Task: estimate the r2SCAN result for tetragonal SiS2 [#122].
Answer: Voigt–Reuss–Hill shear modulus 22.10 GPa, VRH-averaged elastic modulus E 53.33 GPa, elastic constant C11 59.65 GPa, elastic constant C12 -2.38 GPa, elastic constant C13 29.54 GPa and elastic constant C33 55.70 GPa

Task: estimate the PET-MAD-S 1.6 (machine-learned potential) result for ordered Ta1.5Nb1.5Pt [#155] (1 + 1 superlattice).
Answer: Voigt–Reuss–Hill shear modulus 43.23 GPa, VRH-averaged elastic modulus E 119.9 GPa, highest Gamma-point phonon wavenumber of the calculated cell 271.6 cm⁻¹, ν_H 0.387, longitudinal sound velocity v_l (polycrystalline) 3.999 km/s and polycrystalline transverse sound velocity 1.716 km/s

Q: What does MACE-MPA-0+D3(BJ) (machine-learned potential) give for CuHg2BSe2S2 [C2] (1 + 1 superlattice)?
A: The Voigt–Reuss–Hill shear modulus is 16.14 GPa, the VRH-averaged elastic modulus E is 44.67 GPa, the highest Gamma-point phonon wavenumber of the calculated cell is 574.4 cm⁻¹, the ν_H is 0.384, the longitudinal sound velocity v_l (polycrystalline) is 3.507 km/s and the polycrystalline transverse sound velocity is 1.520 km/s.

Q: What does PET-OMat-S (machine-learned potential) give for Cs2LaScCd2S6 [#12] (1 + 1 superlattice)?
A: The Voigt–Reuss–Hill shear modulus is 14.10 GPa, the VRH-averaged elastic modulus E is 35.41 GPa, the highest Gamma-point phonon wavenumber of the calculated cell is 309.2 cm⁻¹, the ν_H is 0.256, the longitudinal sound velocity v_l (polycrystalline) is 3.267 km/s and the polycrystalline transverse sound velocity is 1.872 km/s.